Computed values

| Formula | Symmetry | Theory | Result |
|---|---|---|---|
| PuBrCl | P3m1, No. 156 | r²SCAN+rVV10 | layer net moment 6 μB per formula unit; layer thickness between outermost nuclei 3.67 Å; layer strain when freed 0.0 %; layer spacing in the crystal 6.66 Å; shortest contact between layers 3.73 Å |
| Os2FeO8 | P-3, No. 147 | r²SCAN+rVV10 | layer net moment 2 μB per formula unit; layer thickness between outermost nuclei 7.08 Å; layer strain when freed -1.1 %; layer spacing in the crystal 6.99 Å; shortest contact between layers 2.97 Å |
| CrTe2 | P-3m1 | r²SCAN+rVV10 | layer net moment 2.5 μB per formula unit; layer thickness between outermost nuclei 3.36 Å; layer strain when freed -4.2 %; layer spacing in the crystal 6.12 Å; shortest contact between layers 3.76 Å |
| Ag3InBr8 | C2/m | r²SCAN+rVV10 | layer net moment 2 μB per formula unit; layer thickness between outermost nuclei 3.22 Å; layer strain when freed -0.2 %; layer spacing in the crystal 6.09 Å; shortest contact between layers 3.60 Å |
| CuSrBaGe | R3m, No. 160 | r²SCAN+rVV10 | layer net moment 0.91 μB per formula unit; layer thickness between outermost nuclei 4.03 Å; layer strain when freed 1.1 %; layer spacing in the crystal 8.46 Å; shortest contact between layers 4.95 Å |
| V3TiSe8 | R-3m, No. 166 | r²SCAN+rVV10 | layer net moment 3.59 μB per formula unit; layer thickness between outermost nuclei 3.11 Å; layer strain when freed 0.0 %; layer spacing in the crystal 6.32 Å; shortest contact between layers 3.76 Å |
| NbHfTe4 | C2/m, No. 12 | r²SCAN+rVV10 | layer net moment 0.89 μB per formula unit; layer thickness between outermost nuclei 3.59 Å; layer spacing in the crystal 6.81 Å; shortest contact between layers 3.89 Å |
| EuOI | P4/nmm, No. 129 | r²SCAN+rVV10 | layer net moment 6 μB per formula unit; layer thickness between outermost nuclei 6.17 Å; layer strain when freed -0.2 %; layer spacing in the crystal 9.27 Å; shortest contact between layers 4.22 Å |